Calculated properties

FeCuSbAsS6 in R3 by r2SCAN (remark: doubtful: it includes the strain energy of another functional's geometry) → formation energy -0.16 eV per atom
Sc3ZrPt2 in P4/mmm, #123 by HSE06 → formation energy -0.92 eV per atom
C8H10N2O6 in P1, #1 by LDA (remark: doubtful: it includes the strain energy of another functional's geometry) → formation energy -0.64 eV per atom
lithium oxide (Li2O) in Pnma, #62 by MACE-MPA-0 (machine-learned potential) → formation energy -1.83 eV per atom [experiment: Li2O (antifluorite, Fm-3m): formation enthalpy -598.73 kJ/mol (298 K)]
ScZr2In3 in Cmmm by PBEsol → formation energy -0.42 eV per atom
scandium oxide (Sc2O3) in R-3c, #167 by LDA → formation energy -3.92 eV per atom [experiment: Sc2O3 (cubic, Ia-3): formation enthalpy -1909 kJ/mol]
C7H8N4O in P21 by rVV10 → formation energy -0.19 eV per atom
Ba4Mg3Al in P4/mmm, #123 by HSE06 → formation energy -0.06 eV per atom
Rb2KAs in P63/mmc, #194 by LDA (remark: doubtful: it includes the strain energy of another functional's geometry) → formation energy -0.34 eV per atom
NbAlRu in Pmma, #51 by PET-OMAD-S (machine-learned potential) → formation energy -0.30 eV per atom
YPdSn2 in P4/nmm, #129 by PET-OMat-S (machine-learned potential) → formation energy -0.70 eV per atom
strontium sulfite (SrSO3) in P21/m, #11 by TPSS → formation energy -2.17 eV per atom [experiment: SrSO3 (phase not stated): formation enthalpy -1177 kJ/mol (298 K)]